formula & system & functional & remark & reaction enthalpy at 298 K [eV] \\
\hline
the reaction W(CO)6(g) + 3 O2(g) → W(s) + 6 CO2(g) & - & ωB97M-V with measured sublimation enthalpies & this method missed its lab check & -15.07 \\
reaction 1/4 [Al(N(CH3)2)3]2(g) + Cu(P(CH3)3)Cp(g) → Cu(s) + 1/2 Al(N(CH3)2)2Cp(g) + 1/2 CpH(g) + P(CH3)3(g) + 1/2 CH3NCH2(g) & - & ωB97M-V with measured sublimation enthalpies & this method missed its lab check & 0.89 \\
reaction Ni(iPr-amd)2(g) + 2 SiH3CH3(g) → NiSi2(s) + 7 C2H2(g) + 4 HCN(g) + 14 H2(g) & iPr-amd: N,N'-diisopropylacetamidinate & ωB97M-V with measured sublimation enthalpies and rev-vdW-DF2's formation energy of the solid & this method missed its lab check & 24.09 \\